- TiN(001)/a-Ta$_2$O$_5$/TiN(001) stack, IF1: r²SCAN (remark: one small model of the interface) N–Ta bond density at the electrode/oxide interface 3.4 per nm², arithmetic mean of the N-Ta bond lengths linking the electrode to the oxide 2.06 angstrom, Ti–O bond density at the electrode/oxide interface 11.2 per nm², arithmetic mean of the Ti-O bond lengths linking the electrode to the oxide 2.15 angstrom